DFT results

Calculations on a neutral V-on-P antisite (site 2 of 4) in TiVP4O14 (P1) (40-atom cell) with DFT-PBE yield an average outward displacement of the defect's nearest neighbors of 0.158 angstrom and a maximum atomic displacement in the host lattice of 0.231 angstrom. With DFT-PBEsol, we obtain for a neutral missing O atom (v_{O}) in PbTiBa2O6 (Fm-3m) (30-atom supercell) an average outward displacement of the defect's nearest neighbors of -0.143 angstrom and a maximum atomic displacement in the host lattice of 0.453 angstrom. With DFT-PBEsol, we obtain for a neutral Si-on-In antisite defect (Si_{In}) in In2GeSiO7 (Cm) (33-atom supercell) an average outward displacement of the defect's nearest neighbors of -0.325 angstrom and a maximum atomic displacement in the host lattice of 0.937 angstrom. Calculations on a neutral missing Nb atom (v_{Nb}) in NbYO4 (P2_1) (24-atom supercell) with DFT-PBEsol yield an average outward displacement of the defect's nearest neighbors of 0.393 angstrom and a maximum atomic displacement in the host lattice of 1.523 angstrom.